Simulation summary

## Na3HoCl6 (P21/c), (010) surface, ending in Cl over Cl, from the bulk band edges
HSE06 hybrid DFT results
remark: 4f levels left out
ionization energy: 8.6 eV

## FeSi-type RuSi(111) (P2<sub>1</sub>3), top layer Ru, then 3 Si, from the bulk band edges
r2SCAN meta-GGA results
ionization energy: 4.8 eV

## Cd1 Cu2 Se3 Si1 Te1(001) (Cm), top layer half a plane of Cu, then Te, from the bulk band edges
HSE06 hybrid DFT results
ionization energy: 5.0 eV

## Ag2 Te3 Zr1(20-1) (C2/m), top layer Te, then Te and Zr, from the bulk band edges
r²SCAN+rVV10 results
ionization energy: 5.1 eV

## As4 Be1 Cd1 Si2(110) (I-4), top layer CdSiAs<sub>2</sub>, then As, from the bulk band edges
r2SCAN meta-GGA results
ionization energy: 5.2 eV

## O4 Pt1 Sn1(211) (I4<sub>1</sub>md), top layer O, then Pt, O, O and Sn, from the bulk band edges
HSE06 hybrid DFT results
ionization energy: 7.4 eV

## Cu2 S3 Se1 Sn1 Zn1(11-1) (P1), top layer Cu, then SnS<sub>2</sub>, from the bulk band edges
r2SCAN meta-GGA results
ionization energy: 5.4 eV

## Cu1 F12 Sb2(010) (P-1), top layer half a plane of Cu, then 6 F, from the bulk band edges
r²SCAN+rVV10 results
ionization energy: 9.3 eV

## Ga7BN8 (Cm), (001) surface, ending in N over Ga2N, from the bulk band edges
HSE06 hybrid DFT results
ionization energy: 6.2 eV

## Mo1 S1 Se1(0001) (P-6m2), top layer S, then Mo, from the bulk band edges
r²SCAN+rVV10 results
ionization energy: 5.4 eV

## Ag3 F12 Sb1(110) (P-1), top layer F, then F and 2 F, from the bulk band edges
r2SCAN meta-GGA results
ionization energy: 8.3 eV

## Cu3 In3 Se8 Si1(100) (P-4), top layer half a plane of CuIn<sub>2</sub>, then 2 Se, from the bulk band edges
HSE06 hybrid DFT results
ionization energy: 5.8 eV

## chalcopyrite ZnSnAs<sub>2</sub>(110) (I-42d), top layer As, then ZnSn, from the bulk band edges
HSE06 hybrid DFT results
ionization energy: 5.2 eV

## 57R-SiC(01-12), top layer SiC (out of Si<sub>4</sub>C<sub>4</sub>), then half a plane of Si<sub>4</sub>C<sub>4</sub>, half a plane of Si<sub>4</sub>C<sub>4</sub>, Si<sub>2</sub>C<sub>2</sub> (out of Si<sub>3</sub>C<sub>3</sub>), Si<sub>4</sub>C<sub>3</sub> (out of Si<sub>4</sub>C<sub>4</sub>) and Si<sub>4</sub>C<sub>4</sub>, from the bulk band edges
HSE06 hybrid DFT results
ionization energy: 6.3 eV
observed: SiC (cubic, F-43m): ionisation energy 7 eV (photoemission threshold)

## As1 Si1 Te3(0001) (R-3), top layer 3 Te, then Si, from the bulk band edges
HSE06 hybrid DFT results
ionization energy: 5.0 eV

## La2 O7 Zr2(100) (Cmc2<sub>1</sub>), top layer La2 O7 Zr2, then La2 O7 Zr2, from the bulk band edges
r2SCAN meta-GGA results
ionization energy: 5.4 eV

## La11 O24 Y5(001) (C2), top layer LaO<sub>2</sub>, then La<sub>2</sub>O, from the bulk band edges
HSE06 hybrid DFT results
ionization energy: 4.8 eV

## Cu2 O10 P2 U1(100) (C2/m), top layer half a plane of Cu, then 2 O, from the bulk band edges
r2SCAN meta-GGA results
ionization energy: 8.8 eV

## Ca2 S5 Sn2(100) (Cmc2<sub>1</sub>), top layer Ca2 S5 Sn2, then Ca2 S5 Sn2, from the bulk band edges
r²SCAN+rVV10 results
ionization energy: 5.4 eV

## rock-salt CrN(111) (Fm-3m), top layer half a plane of N, then Cr, from the bulk band edges
r2SCAN meta-GGA results
ionization energy: 6.0 eV

## Al1 Cu2 In1 S1 Se3(100) (P1), top layer Cu, then Se, from the bulk band edges
r2SCAN meta-GGA results
ionization energy: 5.2 eV

## Ba3 O3 S4 V2(10-11) (P6<sub>3</sub>), top layer BaS, then S, from the bulk band edges
r2SCAN meta-GGA results
ionization energy: 4.2 eV

## Ga1 Pt2 Sb1 Ti2(001) (I-42d), top layer 2 Pt, then Ti<sub>2</sub>GaSb, from the bulk band edges
r2SCAN meta-GGA results
ionization energy: 5.0 eV

## CaGa2As2O7 (R32), (10-14) surface, ending in O over Ga, O and O, from the bulk band edges
HSE06 hybrid DFT results
ionization energy: 6.8 eV

## ordered ZnSe<sub>0.5</sub>S<sub>0.5</sub>(11-20) (P3m1), top layer Zn<sub>2</sub>SeS, then Zn<sub>2</sub>SeS, from the bulk band edges
r2SCAN meta-GGA results
ionization energy: 5.9 eV

## Ag1 B3 O5(010) (Pna2<sub>1</sub>), top layer BO, then O, from the bulk band edges
HSE06 hybrid DFT results
ionization energy: 7.6 eV

## Ca4 Mg1 Te5(0001) (R-3m), top layer half a plane of Mg, then Te, from the bulk band edges
HSE06 hybrid DFT results
ionization energy: 5.0 eV

## Fe2(OH)3Cl (C2/m), (110) surface, ending in half a plane of Fe over H, from the bulk band edges
r²SCAN+U results
ionization energy: 4.9 eV

## Y2O2(CN2) (P-3m1), (0001) surface, ending in O over Y, from the bulk band edges
r2SCAN meta-GGA results
ionization energy: 6.2 eV

## Cs2 F6 K1 Mo1(111) (Fm-3m), top layer half a plane of K, then Cs, from the bulk band edges
HSE06 hybrid DFT results
ionization energy: 3.1 eV

## SrMnIrO6 (P312), (0001) surface, ending in half a plane of Sr over 3 O, from the bulk band edges
r²SCAN+U results
ionization energy: 3.5 eV

## (110) wurtzite-stannite Cu2ZnGeS4 surface, top layer ZnS, then CuS, from the bulk band edges
r2SCAN meta-GGA results
ionization energy: 4.9 eV